SrAs2Se2S2 (P1) / PBEsol (remark: doubtful) / mean electronic relative permittivity: 8.881 / long-wavelength refractive index (mean over directions): 2.980